A freestanding 2.35 nm (0001) film of Ru (space group P6₃/mmc) (11-layer slab at 300 K, current in the [11̄00] direction) was studied in r2SCAN (remark: not checked against measurements), where its ballistic conductance per width equals 45.0 G₀/nm, its ballistic conductance per cross-sectional area equals 1.49 ×10¹⁵ S/m², its ratio to the bulk's ballistic conductance per area equals 1.06 and its ratio to the bulk's conductivity (at the same constant relaxation time) equals 0.925.
A free-standing 3.98 nm thick (0001) film of MoP (space group P-6m2) (25 atomic layers, both faces Mo-terminated, 300 K, current along [1-100]) was studied in PBEsol + non-self-consistent spin-orbit coupling on rescaled r²SCAN geometries (remark: not checked against measurements), where its ballistic conductance per width equals 30.8 G₀/nm, its ballistic conductance per cross-sectional area equals 0.604 ×10¹⁵ S/m², its ratio to the bulk's ballistic conductance per area equals 0.975 and its ratio to the bulk's conductivity (at the same constant relaxation time) equals 0.729.